Computed values

We ran DFT-HSE06 on Zr2CrAu in Fm-3m (remark: doubtful: a missing or small moment may come from starting with too little spin, or none) and found that its compression modulus is 147 GPa.
When BaSrSi4 in F-43m is calculated with DFT-r2SCAN, the ΔH_f is -0.23 eV per atom.
We ran GW (G₀W₀@r²SCAN) on BaSr5Ni2O8 in C2 and found that its calculated bandgap is 2.88 eV.
When NaBrF2 in P6_3/mmc is calculated with DFT-r2SCAN (remark: without LO-TO splitting), the maximum zone-center phonon frequency (no LO-TO splitting) is 519 cm⁻¹.
When Ta3Pd in Pm-3n is calculated with vdW-DF-C09 (remark: without LO-TO splitting), the maximum zone-center phonon frequency (no LO-TO splitting) is 247 cm⁻¹.
We ran vdW-DF-cx on InAl6Sb3As4 in C2/m (external pressure of 8 GPa) and found that its density of electronic states g(E) within roughly 0.4 eV on either side of the Fermi level is 0.342 states/eV per atom.
We ran DFT-HSE06 on Mg4SSe2Te in P-4m2 and found that its calculated bandgap is 2.84 eV.
When Zr2AgGa in P4/mmm is calculated with DFT-PBEsol (remark: without LO-TO splitting), the maximum zone-center phonon frequency (no LO-TO splitting) is 217 cm⁻¹.
When GaIn3As4 in P2/m is calculated with DFT-PBEsol, the volume per atom is 21.9 Å³/atom.
When ScAgGa in P-6m2 is calculated with DFT-HSE06, the density of electronic states g(E) within roughly 0.2 eV on either side of the Fermi level is 0.469 states/eV per atom, the ⟨v_F⟩ is 5.734 10⁵ m/s, the Hill-averaged shear modulus G_H is 52.45 GPa, the Young's modulus (Voigt–Reuss–Hill average) is 131.6 GPa, the elastic stiffness coefficient c11 is 190.5 GPa and the elastic stiffness coefficient c12 is 68.42 GPa.
When PbB2ZrO6 in R-3 is calculated with DFT-r2SCAN, the ε_s is 23.4.
When Cd4SSe2Te in R3m is calculated with DFT-HSE06 (remark: doubtful: it includes the strain energy of another functional's geometry), the ΔH_f is -0.54 eV per atom.